Relaxed structures from a DFT study of the gas-phase abstraction Al(CH3)3 + O → Al(CH2)(CH3)2 + OH

They can include metastable forms and fragments. Learned potentials proposed many of the starting structures.

The products' complex (1 Al, 3 C, 9 H and 1 O atoms, triplet), relaxed in ωB97X-D3(BJ):
14
pbc="F F F"
Al 0.446 -0.22 -0.415
C 1.095 1.532 0.148
H 1.9 1.866 -0.531
H 0.307 2.303 0.12
H 1.519 1.512 1.166
C -0.758 -0.444 -1.921
H -1.132 -1.41 -2.291
H 1.21 -2.458 -0.257
H -1.111 0.387 -2.548
C -1.146 -0.362 1.538
H -0.409 -0.414 2.343
H -1.652 0.587 1.339
H -1.601 -1.29 1.181
O 1.334 -1.589 0.129

The reactants' complex (1 Al, 3 C, 9 H and 1 O atoms, triplet), relaxed in ωB97X-D3(BJ):
14
pbc="F F F"
Al -0.037 0.31 -0.632
C -1.425 -0.792 1.048
H -2.094 0.046 1.261
H -1.796 -1.603 0.415
H -0.608 -1.002 1.745
C 0.494 1.841 0.463
H 0.99 1.524 1.396
H -0.361 2.482 0.732
H 1.213 2.471 -0.091
C 1.072 -1.238 -1.079
H 0.49 -2.054 -1.536
H 1.587 -1.642 -0.191
H 1.853 -0.946 -1.804
O -1.379 0.604 -1.727
